| compound | space group | system | theory | mean density of states in a window of roughly ±0.4 eV centred on E_F [states/eV per atom] | spin polarization near E_F [%] | net spin magnetisation per cell [Bohr magnetons] | highest spin magnetic moment among all atomic sites [Bohr magnetons] |
|---|---|---|---|---|---|---|---|
| Ti3CrN4 | P4/mmm | neutral Cr vacancy, 32-atom cell | DFT (r2SCAN) | 0.341 | 7.36 | 2.405 | 2.483 |